First-principles data

Compound  Space group  System  Method  Result
AuBe5-type Ni5Zr(110)  -  terminated by half a plane of Ni, with ZrNi3 beneath  r2SCAN meta-GGA  isotropic surface stress f (tensile positive) 1.9 N/m
AgTlTe(100)  #62  Tl-terminated, with Ag beneath, from the bulk band edges  HSE06 hybrid DFT  electron affinity (EA) 3.37 eV